DFT results

Hf3V2In [Cmmm, No. 65] was studied in PBEsol+DMFT, where its largest long-lived d-shell local moment in the paramagnetic state equals 1.891 Bohr magnetons and its maximum instantaneous local moment of a d shell equals 2.510 Bohr magnetons.

Fe2Pd4CuPt [Cmmm, No. 65] (at 8 GPa) was studied in PBEsol+DMFT, where its largest long-lived d-shell local moment in the paramagnetic state equals 2.953 Bohr magnetons and its maximum instantaneous local moment of a d shell equals 3.064 Bohr magnetons.

Within PBEsol+DMFT, Ca2Ni3 [P-3m1, No. 164] is found to have a largest long-lived d-shell local moment in the paramagnetic state of 0.162 Bohr magnetons, a maximum instantaneous local moment of a d shell of 0.986 Bohr magnetons and a quasiparticle mass enhancement 1/Z of 1.581.

Sr2MnHgO2Se2 [Cm, No. 8] was studied in PBEsol+DMFT, where its largest long-lived d-shell local moment in the paramagnetic state equals 4.779 Bohr magnetons and its maximum instantaneous local moment of a d shell equals 4.803 Bohr magnetons.

Within PBEsol+DMFT, Sc3RuAg2 [P4/mmm] (-1% uniaxial strain along [001]) is found to have a largest long-lived d-shell local moment in the paramagnetic state of 0.047 Bohr magnetons, a maximum instantaneous local moment of a d shell of 1.433 Bohr magnetons and a quasiparticle mass enhancement 1/Z of 1.012.

TiAuIn [F-43m, No. 216] was studied in PBEsol+DMFT, where its largest long-lived d-shell local moment in the paramagnetic state equals 0.007 Bohr magnetons and its maximum instantaneous local moment of a d shell equals 1.663 Bohr magnetons.

TiAl5 [Amm2] was studied in PBEsol+DMFT, where its largest long-lived d-shell local moment in the paramagnetic state equals 0.261 Bohr magnetons, its maximum instantaneous local moment of a d shell equals 1.683 Bohr magnetons and its quasiparticle mass enhancement 1/Z equals 1.139.

Within PBEsol+DMFT, CaPdAuGa2 [I-4m2, No. 119] is found to have a largest long-lived d-shell local moment in the paramagnetic state of 0.000 Bohr magnetons, a maximum instantaneous local moment of a d shell of 0.659 Bohr magnetons and a quasiparticle mass enhancement 1/Z of 1.004.

C40 chromium disilicide [P6_222, No. 180] (-3.6% uniaxial strain along [0001]) was studied in PBEsol+DMFT, where its largest long-lived d-shell local moment in the paramagnetic state equals 0.028 Bohr magnetons and its maximum instantaneous local moment of a d shell equals 1.796 Bohr magnetons.

NbIr3 [Pm-3m, No. 221] was studied in PBEsol+DMFT, where its largest long-lived d-shell local moment in the paramagnetic state equals 0.001 Bohr magnetons, its maximum instantaneous local moment of a d shell equals 1.690 Bohr magnetons and its quasiparticle mass enhancement 1/Z equals 1.011.

VCo2Zn [P4/mmm, No. 123] was studied in PBEsol+DMFT, where its largest long-lived d-shell local moment in the paramagnetic state equals 0.317 Bohr magnetons, its maximum instantaneous local moment of a d shell equals 1.844 Bohr magnetons and its quasiparticle mass enhancement 1/Z equals 1.531.

Within PBEsol+DMFT, β-MoB [Cmcm] is found to have a largest long-lived d-shell local moment in the paramagnetic state of 0.076 Bohr magnetons, a maximum instantaneous local moment of a d shell of 1.718 Bohr magnetons and a quasiparticle mass enhancement 1/Z of 1.087.

Within PBEsol+DMFT, HfRh2Ni [P4/mmm, No. 123] is found to have a largest long-lived d-shell local moment in the paramagnetic state of 0.196 Bohr magnetons, a maximum instantaneous local moment of a d shell of 1.213 Bohr magnetons and a quasiparticle mass enhancement 1/Z of 1.395.

Within PBEsol+DMFT, TiAgGa2 [P4/mmm] (on the lattice of ZrAgGa2) is found to have a largest long-lived d-shell local moment in the paramagnetic state of 0.236 Bohr magnetons, a maximum instantaneous local moment of a d shell of 1.676 Bohr magnetons and a quasiparticle mass enhancement 1/Z of 1.209.

L12 TiCo3 (+1.5% biaxial strain in the (001) plane) was studied in PBEsol+DMFT, where its largest long-lived d-shell local moment in the paramagnetic state equals 0.456 Bohr magnetons, its maximum instantaneous local moment of a d shell equals 1.617 Bohr magnetons and its quasiparticle mass enhancement 1/Z equals 1.713.

Ir2Ni [P-3m1] (+1% uniaxial strain along [11-20]) was studied in PBEsol+DMFT, where its largest long-lived d-shell local moment in the paramagnetic state equals 0.162 Bohr magnetons, its maximum instantaneous local moment of a d shell equals 1.052 Bohr magnetons and its quasiparticle mass enhancement 1/Z equals 1.288.